First-principles data

crystal, space group, case, method, theoretical band-gap energy [eV]
O4Pb2Zr, "P42/mbc, tetragonal", -, HSE, 3.26
β-Ni2P2Th, -, -, r²SCAN, 0.00
CuMg3S5Y, "Pnnm, orthorhombic", -, HSEsol, 2.47
ScCo2RuB2, Cmmm, -, r²SCAN, 0.00
CLaN2O2Y, "P2/m, monoclinic", -, HSE, 5.05
PtSnZr, "F-43m, cubic", -, HSE, 1.30
K2W2O7, Cmce, -, G0W0 with spin-orbit coupling, 6.20
Ba26EuGe12O3, "I4/m, tetragonal", -, HSE, 0.38
Mg15ZnS16, I-43m, -, DD-r2SCANH with spin-orbit coupling, 5.52
ClGeSc, "P4/nmm, tetragonal", -, r2SCAN+rVV10, 0.00
Ba2S6TiZr, "P21/c, monoclinic", -, r2SCAN+rVV10, 0.74
HgO4Si2, "R-3m, rhombohedral", -, HSE, 3.03
Ca2HfO10PbSi2, "P-1, triclinic", -, HSE, 4.14
BeN16Si12, "P1, triclinic", -, r²SCAN, 3.46
BNi3O5, "Pbam, orthorhombic", -, r2SCAN+U, 0.00
Al2In2LiSb3Te2, "I-4m2, tetragonal", -, HSE, 1.25
hexagonal La2O2S, "P-3m1, trigonal", -, HSE, 4.10
BO3Rb3, "P21/c, monoclinic", -, HSE, 4.18
Ni6O7Pb, "P4/nmm, tetragonal", -, r2SCAN+U, 1.38
Br6Hg7P4Sn, "P213, cubic", -, HSE, 2.75
GeHf2S4Se, "R3m, rhombohedral", start: r²SCAN, GW (G0W0@r2SCAN), 1.50
AgSi3Y2, "P6/mmm, hexagonal", -, r²SCAN, 0.00
BiInO8Sn2, "Immm, orthorhombic", -, HSE, 1.30
As11Ga12Rb, "Pm-3n, cubic", -, r2SCAN+rVV10, 1.29